optB88-vdW gives the (11-20) facet of rhombohedral ZnCd4Te5 (No. 160) (film 4.5 angstroms in thickness) (remark: doubtful: it includes the strain energy of another functional's geometry) a surface energy σ of 0.3 J m-2.
GGA-PBEsol gives the (100) facet of tetragonal zirconia (ZrO2) (No. 137) (film 7.2 angstroms in thickness) a surface energy σ of 1.1 J m-2. In experiments on ZrO2 (tetragonal, P42/nmc), the mean surface energy is 0.9 J/m² (nanostructure, surface enthalpy, nanocrystalline samples, area from XRD crystallite size, oxide melt solution calorimetry).
PW91 predicts that the (110) facet of bcc tungsten (film 4.5 angstroms in thickness) (remark: doubtful: it includes the strain energy of another functional's geometry) has a surface energy σ of 3.1 J m-2. Experiment gives W (Im-3m) a mean surface energy of 2.9 J/m² (crystal-vapour).
DFT-LDA gives the (11-20) facet of rhombohedral VZrC2 (No. 166) (film 6.2 angstroms in thickness) (remark: doubtful: it includes the strain energy of another functional's geometry) a surface energy σ of 3.2 J m-2.
PET-MAD-S 1.6 (machine-learned potential) predicts that the (010) facet of orthorhombic InSc2N3 (No. 71) (film 9.2 angstroms in thickness) has a surface energy σ of 1.2 J m-2.
MACE-MPA-0 (machine-learned potential) gives the (100) facet of orthorhombic SnGeO4 (No. 31) (film 6.2 angstroms in thickness) a surface energy σ of 1.1 J m-2.
revPBE gives the (001) facet of vanadium dioxide(B) (No. 12) (film 12.3 angstroms in thickness) (remark: doubtful: it includes the strain energy of another functional's geometry) a surface energy σ of 0.3 J m-2.
PET-OMat-S (machine-learned potential) predicts that the (110) facet of orthorhombic In4Ni (No. 68) (film 8.2 angstroms in thickness) has a surface energy σ of 0.5 J m-2.
PET-OMat-S (machine-learned potential) predicts that the (101) facet of tetragonal FeZr2 (film 8.3 angstroms in thickness) has a surface energy σ of 1.6 J m-2.
GGA-PBEsol gives the (10-11) facet of rhombohedral Ba2P (No. 166) (film 7.8 angstroms in thickness) a surface energy σ of 0.4 J m-2.
GGA-PBE gives the (11-20) surface of hexagonal CsMgCl3 (P63/mmc) (7.4 Å film) a surface energy σ of 0.1 J m-2.
GGA-PBE gives the (001) facet of monoclinic ZnMg (No. 12) (film 9.2 angstroms in thickness) a surface energy σ of 0.7 J m-2.
MEAM (force field) gives the (100) facet of AuCd-type PtMo (film 9.0 angstroms in thickness) a surface energy σ of 2.3 J m-2.
GGA-PBE predicts that the (10-10) facet of trigonal V2ZrN3 (No. 164) (film 10.4 angstroms in thickness) (remark: doubtful: it includes the strain energy of another functional's geometry) has a surface energy σ of 1.8 J m-2.
PBE+D3(BJ) gives the (10-10) facet of wurtzite boron phosphide (film 13.8 angstroms in thickness) (remark: doubtful: it includes the strain energy of another functional's geometry) a surface energy σ of 1.9 J m-2.
GGA-PBEsol predicts that the (11-20) facet of trigonal MgCdS2 (No. 156) (film 4.1 angstroms in thickness) has a surface energy σ of 0.4 J m-2.